Computed values

formula	symmetry	system	functional	surface energy [J/m²]
AuAgZn2	Fm-3m	(110) surface, 6.6 Å film	DFT-PBEsol	0.99